Calculated properties

At the r²SCAN level, the (10-10) facet of VO [P63/mmc, #194] shows a surface energy per unit area of 1.8 J m-2.
According to r²SCAN, MgV2N3 [R-3m] has a volume of 9 Å³ per atom.
According to HSE06+D3, Ca2TeI2 [Immm] has a calculated band gap of 3.0 eV.
According to HSE06, Sr3Ca6Sn2GeS12 [Pmm2] has a calculated min. direct gap of 1.12 eV.
At the r²SCAN level, tetragonal perovskite RbTaO3 [P4mm] (temperature: 300) shows a c-axis κ_lat at room temperature from first-principles Boltzmann transport (r²SCAN) of 4.12 W/m-K.
At the r²SCAN level, CuIn2PSe2 [I-4m2, #119] shows a density of 5.34 g/cm^3, an energy relative to competing phases of 8 meV/atom and a cohesive energy Ec of 3.35 eV atom⁻¹.
At the r²SCAN level, Co4Ni4Pt [I4/mmm, #139] shows a ΔEf of 0.0 eV atom⁻¹.
At the r2SCANh level, NbVO4 [P2/c, #13] shows a ΔEf of -2.9 eV atom⁻¹.